* anatase TiO2 with 2 Sc for Ti and 2 interstitial Li in 8 formula units, lowest arrangement found, stress-free, space group P-1, the ideal anatase cell's axes a ≤ b: PBEsol on r²SCAN+rVV10 geometries (remark: not checked against measurements; functionals give different space groups) a-axis Born effective charge averaged over the Sc atoms 4.86 e, mean Born effective charge Z*bb of Sc 3.98 e, mean Born effective charge Z*cc of Sc 3.99 e, a-axis Born effective charge averaged over the Ti atoms 5.94 e, mean Born effective charge Z*bb of Ti 6.09 e, mean Born effective charge Z*cc of Ti 5.31 e
* perovskite CaTiO3 with 1 Sc for Ti and 1 F for O in 8 formula units, lowest arrangement found, stress-free, space group P1, pseudocubic axes a ≤ b ≤ c: PBEsol on r²SCAN+rVV10 geometries (remark: not checked against measurements) a-axis Born effective charge averaged over the Sc atoms 5.19 e, mean Born effective charge Z*bb of Sc 5.22 e, mean Born effective charge Z*cc of Sc 3.83 e, a-axis Born effective charge averaged over the O atoms -3.02 e, mean Born effective charge Z*bb of O -3.02 e, mean Born effective charge Z*cc of O -2.86 e